When a (11-20)-oriented slab of CoFe (about 9 Å thick, with Ti for the outermost Fe) is calculated with DFT-PBE (remark: doubtful: the cells may differ in a second way, such as a distortion that only some of them made, so their differences needn't come from the stated change), the mean distance to the nearest neighbour is 2.382 Å, the height between the outermost atoms is 8.475 Å and the distance from a replaced site to the nearest atom of the rest of the film is 2.422 Å.
We ran GFN1-xTB (tight binding) on Ga5AlP5As (space group Pm) and found that its bulk modulus is 67 GPa.
We ran DFT-PBE on the As(O) defect (next to 1 S) in a sheet of HfZrSeS3O2 (under -2% of biaxial strain in its plane, 25% As) and found that its height between the outermost atoms is 6.488 Å, its mean distance from the doped site to its nearest neighbour is 2.255 Å and its change in area per atom is 0.000 %.
When rhombohedral Hf2PtNiSn2 (space group R3m) is calculated with PET-OMat-S (machine-learned potential), the shear modulus (Hill average) is 70.06 GPa, the Young's modulus (Hill average) is 178.4 GPa, the elastic constant C11 is 221.7 GPa, the elastic constant C12 is 88.61 GPa, the elastic constant C13 is 83.11 GPa and the elastic constant C33 is 228.0 GPa.